DFT results

## amorphous mixed oxide of indium, gallium and zinc in the atomic proportions 1:1:4, Zn atom (neighbours O at 1.92, 2.04, 2.08 and 2.11 Å; nearest metal Zn at 2.76 Å; 1.85 Å from the defect) at an O vacancy (charge +1; the missing O was bonded to 4 Zn; nearest metals Zn at 1.8 Å, Zn at 1.9 Å, Zn at 2.0 Å, Zn at 3.0 Å and Zn at 3.3 Å)
HSE06 on r2SCAN geometries results
remark: not checked against measurements; a learned potential made the glass; it may ionize in a larger cell; the isotropic part lacks core polarization; this form is never the stable one in HSE06
⁶⁷Zn Fermi contact coupling constant: 32.6 MHz
zinc-67 principal hyperfine parameter A of smallest magnitude: 28.8 MHz
intermediate-magnitude ⁶⁷Zn A-tensor principal component: 31.6 MHz
⁶⁷Zn hyperfine tensor eigenvalue of greatest magnitude: 37.4 MHz

## amorphous In-Ga-Zn oxide (In:Ga:Zn = 1:3:6), Zn atom (neighbours O at 1.91, 1.94 and 1.95 Å; nearest metal Ga at 3.03 Å; 2.52 Å from the defect) at an O vacancy holding one H (charge 0; as H on metal; the missing O was bonded to 1 In and 2 Zn; nearest metals Zn at 1.8 Å, In at 2.2 Å, Zn at 2.5 Å, Zn at 2.8 Å and Zn at 3.0 Å)
LAK on r2SCAN geometries results
remark: not checked against measurements; a learned potential made the glass; it may ionize in a larger cell; the isotropic part lacks core polarization; this form is never the stable one in HSE06
⁶⁷Zn Fermi contact coupling constant: 111 MHz
zinc-67 principal hyperfine parameter A of smallest magnitude: 103 MHz
intermediate-magnitude ⁶⁷Zn A-tensor principal component: 105 MHz
⁶⁷Zn hyperfine tensor eigenvalue of greatest magnitude: 124 MHz

## amorphous mixed oxide of indium, gallium and zinc in the atomic proportions 1:1:2, Zn atom (neighbours O at 1.88, 1.90 and 1.99 Å; nearest metal Zn at 2.75 Å; 2.03 Å from the defect) at an O vacancy (charge +1; the missing O was bonded to 2 In and 2 Zn; nearest metals In at 2.0 Å, Zn at 2.0 Å, In at 2.5 Å, Zn at 2.6 Å and Zn at 3.5 Å)
DFT (r2SCAN) results
remark: not checked against measurements; a learned potential made the glass; the isotropic part lacks core polarization; this form is never the stable one in HSE06
⁶⁷Zn Fermi contact coupling constant: -14.3 MHz
zinc-67 principal hyperfine parameter A of smallest magnitude: -5.6 MHz
intermediate-magnitude ⁶⁷Zn A-tensor principal component: -15.9 MHz
⁶⁷Zn hyperfine tensor eigenvalue of greatest magnitude: -21.5 MHz

## low-density a-InGaZnO4 model with ρ = 4.75 g·cm⁻³, Zn atom (neighbours O at 1.79, 1.82 and 2.27 Å; nearest metal Zn at 2.90 Å; 2.9 Å from the defect) at an O vacancy (charge +1; the missing O was bonded to 1 In, 1 Ga and 2 Zn; nearest metals Zn at 2.1 Å, Ga at 2.2 Å, In at 2.4 Å, Zn at 2.9 Å and Zn at 2.9 Å)
DFT (r2SCAN) results
remark: not checked against measurements; a learned potential made the glass; the isotropic part lacks core polarization; this form is never the stable one in HSE06
⁶⁷Zn Fermi contact coupling constant: -24.1 MHz
zinc-67 principal hyperfine parameter A of smallest magnitude: -22.0 MHz
intermediate-magnitude ⁶⁷Zn A-tensor principal component: -22.8 MHz
⁶⁷Zn hyperfine tensor eigenvalue of greatest magnitude: -27.6 MHz

## amorphous oxide of In and Zn in the atomic ratio 1:2, Zn atom (neighbours O at 1.97, 1.97, 1.99 and 2.01 Å; nearest metal Zn at 2.75 Å; 2.27 Å from the defect) at interstitial H (charge 0; as H on metal; nearest metals Zn at 1.7 Å, In at 2.0 Å, Zn at 2.3 Å, In at 2.8 Å and In at 2.9 Å)
LAK on r2SCAN geometries results
remark: a learned potential made the glass; the structure isn't a minimum in HSE06; the isotropic part lacks core polarization; this form is never the stable one in HSE06
⁶⁷Zn Fermi contact coupling constant: -10.6 MHz
zinc-67 principal hyperfine parameter A of smallest magnitude: -9.2 MHz
intermediate-magnitude ⁶⁷Zn A-tensor principal component: -10.4 MHz
⁶⁷Zn hyperfine tensor eigenvalue of greatest magnitude: -12.1 MHz

## amorphous oxide of Ga and Zn in the atomic ratio 1:2, Zn atom (neighbours O at 1.98, 2.03, 2.05, 2.12 and 2.27 Å; H at 1.72 Å; nearest metal Zn at 2.73 Å; 1.72 Å from the defect) at interstitial H (charge 0; as H on metal; nearest metals Zn at 1.7 Å, Ga at 1.9 Å, Ga at 2.7 Å, Zn at 2.9 Å and Ga at 2.9 Å)
HSE06 on r2SCAN geometries results
remark: a learned potential made the glass; the structure isn't a minimum in HSE06; the isotropic part lacks core polarization; this form is never the stable one in HSE06
⁶⁷Zn Fermi contact coupling constant: -34.5 MHz
zinc-67 principal hyperfine parameter A of smallest magnitude: -19.1 MHz
intermediate-magnitude ⁶⁷Zn A-tensor principal component: -37.3 MHz
⁶⁷Zn hyperfine tensor eigenvalue of greatest magnitude: -47.2 MHz

## amorphous mixed oxide of indium, gallium and zinc in the atomic proportions 2:1:1, Zn atom (neighbours O at 1.87, 1.95, 1.97 and 2.12 Å; nearest metal Zn at 2.87 Å; 4.55 Å from the defect) at interstitial H (charge 0; as H on metal; nearest metals In at 1.9 Å, Ga at 2.5 Å, In at 3.0 Å, Zn at 3.2 Å and In at 3.3 Å)
LAK on r2SCAN geometries results
remark: a learned potential made the glass; the structure isn't a minimum in HSE06; the isotropic part lacks core polarization; this form is never the stable one in HSE06
⁶⁷Zn Fermi contact coupling constant: -6.0 MHz
zinc-67 principal hyperfine parameter A of smallest magnitude: -3.3 MHz
intermediate-magnitude ⁶⁷Zn A-tensor principal component: -6.9 MHz
⁶⁷Zn hyperfine tensor eigenvalue of greatest magnitude: -8.0 MHz

## amorphous oxide of Ga and Zn in the atomic ratio 1:5, Zn atom (neighbours O at 1.90, 1.97 and 1.99 Å; nearest metal Zn at 2.90 Å; 1.99 Å from the defect) with the most spin in its sphere at an O vacancy (charge +1; the missing O was bonded to 4 Zn; nearest metals Zn at 2.0 Å, Zn at 2.0 Å, Zn at 2.1 Å, Zn at 2.2 Å and Zn at 2.8 Å)
LAK on r2SCAN geometries results
remark: not checked against measurements; a learned potential made the glass; it may ionize in a larger cell; the isotropic part lacks core polarization; this form is never the stable one in HSE06
⁶⁷Zn Fermi contact coupling constant: 137 MHz
zinc-67 principal hyperfine parameter A of smallest magnitude: 131 MHz
intermediate-magnitude ⁶⁷Zn A-tensor principal component: 132 MHz
⁶⁷Zn hyperfine tensor eigenvalue of greatest magnitude: 149 MHz